Calculated properties

1. tetragonal AgCuZn₂ (space group P4/mmm), +4.5% [110] uniaxial strain: PBE volume per atom 14.8 Å³/atom
2. orthorhombic VTaO₄ (space group Cmmm), in the unit cell of CrTaO₄: MACE-MPA-0 (machine-learned potential) Voigt–Reuss–Hill shear modulus 73.21 GPa, Hill Young's modulus E_H 196.7 GPa, Poisson's ratio from the Hill-averaged bulk and shear moduli 0.343, v_L (polycrystal) 6.499 km s⁻¹, polycrystalline shear wave velocity 3.174 km s⁻¹, Debye temperature Θ_D from the average sound velocity 473.5 K
3. GaAl2BN4 (space group Pm): r2SCAN orientationally averaged effective hole mass (harmonic average) 0.683 m_0
4. monoclinic MgAlPO₅ (space group P2₁/c), shear strain of +3.38% between the [010] and [001] directions: PET-OMat-S (machine-learned potential) (remark: without LO-TO splitting) ω_max(Γ) 1140 cm^-1
5. orthorhombic GaAl₂P₃ (space group Imm2): r2SCAN+rVV10 (remark: doubtful) electron effective mass 0.33 m_0
6. trigonal Cu₂InAlO₄ (space group P-3m1): MACE-MPA-0 (machine-learned potential) Voigt–Reuss–Hill shear modulus 42.74 GPa, Hill Young's modulus E_H 115.6 GPa, elastic stiffness c11 172.8 GPa, elastic stiffness c12 81.48 GPa, elastic stiffness c13 87.93 GPa, elastic stiffness c33 378.5 GPa
7. orthorhombic Ba₂SrTi₃O₉ (space group Cmmm), -2.4% [010] uniaxial strain: PBE electron effective mass 0.59 m_0
8. orthorhombic AgNi₂Sn (space group Pmm2): PBEsol ΔH_f -0.02 eV/atom
9. trigonal ZrMoCN (space group P3m1): rev-vdW-DF2 volume per atom 11.7 Å³/atom
10. hexagonal Al₂O₃ (space group P6₁): PBE mass density 2.717 g cm⁻³, average distance from each atom to its closest neighbor 1.772 Å, lattice parameter a 5.593 Å, c 13.80 Å, average O-site bond length (3 nearest neighbors) 1.830 Å [measured: Al2O3 (corundum, R-3c): density 3.98 g/cm³]
11. monoclinic InAlS₃ (space group Cm), -2% [010] uniaxial strain: PBE+D3(BJ) longest In bond length in the first coordination shell 2.671 Å, mean ε_trans 0.383 %
12. hexagonal ordered W₀.₅Mo₀.₅C (space group P6₃/mmc), -1.5% biaxial strain parallel to (0001): PBE electronic density of states near the Fermi level (within about 0.2 eV) 0.267 states/eV per atom
13. trigonal CdZnSSe (space group P3m1): PBE elastic stiffness c33 104.3 GPa, elastic stiffness c44 17.68 GPa, Poisson's ratio from the Hill-averaged bulk and shear moduli 0.330, v_L (polycrystal) 4.044 km s⁻¹, polycrystalline shear wave velocity 2.036 km s⁻¹, Debye temperature Θ_D from the average sound velocity 233.1 K
14. tetragonal WReO₆ (space group P4/mmm), +1.5% biaxial strain parallel to (110): PBE calculated band gap E_g 0.00 eV
15. SrHfO3 (space group Imma), +0.5% uniaxial strain along [100]: PBEsol calculated band gap E_g 3.97 eV [measured: unstrained SrHfO3 (cubic perovskite, Pm-3m): band gap 6.1 eV]
16. orthorhombic Cu₃Ag₃Sn₂ (space group Pmm2), +2% biaxial strain parallel to (001): PW91 electronic density of states near the Fermi level (within about 0.2 eV) 0.260 states/eV per atom
17. tetragonal ordered InTe₀.₅Se₀.₅ (space group P4/mmm), under 1.5 GPa pressure: TPSS (remark: doubtful: the k-mesh, or the interpolation on it, may be too coarse) electronic density of states near the Fermi level (within about 0.2 eV) 0.510 states/eV per atom, average electron speed at the Fermi level 6.557 10⁵ m/s
18. normal spinel Mg₂TiO₄: AM05 (remark: doubtful) electron effective mass 2.73 m_0
19. rhombohedral Zr₂NO (space group R-3m): SevenNet-0 (machine-learned potential) volume per atom 12.3 Å³/atom
20. tetragonal B₃AlP₄ (space group P-4m2): PBEsol bulk modulus B_0 140 GPa
21. tetragonal HfO₂: PBEsol+U electron effective mass 0.85 m_0
22. wurtzite InP (space group P6₃mc): PBE+D4 polycrystalline shear wave velocity 2.560 km s⁻¹, Debye temperature Θ_D from the average sound velocity 288.1 K [measured: InP (F-43m): transverse speed of sound 3.08 km/s, Debye temperature 321 K]
23. orthorhombic MgCdW₂O₆ (space group Pmn2₁), -1.2% biaxial strain parallel to (010): PBEsol (remark: doubtful: the average over energy may be far from the value at the Fermi level itself, and can even change the other way) electronic density of states near the Fermi level (within about 0.4 eV) 0.358 states/eV per atom
24. hexagonal GeSb₄Te₇, -1.6% biaxial strain parallel to (0001): rVV10 lowest ω_opt(Γ) (< 0 if imaginary) 15.63 cm^-1